Calculated properties

non-crystalline SiO2 with 4.1 surface OH groups per square nanometer, reaction O-H* + RuO4 → O-RuO3(OH)* at a full inhibitor layer of methanesulfonic acid (bound by MeSO3H + OH* → CH3SO3* + H2O; 3.4 per nm²), less one molecule per cell,, 1.45 nm² of surface per supercell by rev-vdW-DF2//r²SCAN+rVV10 (remark: not checked against measurements; one patch of a glass that a learned potential made; the slab has a lower form) -> transition-state level, with the zero of energy at the separated reactants 0.96 eV, activation barrier relative to the adsorbed state 1.44 eV, shift of the transition-state energy by the inhibitor, inhibited less uninhibited surface, each at its best site 0.25 eV, energy change of reaction from isolated reactants to adsorbed products 0.75 eV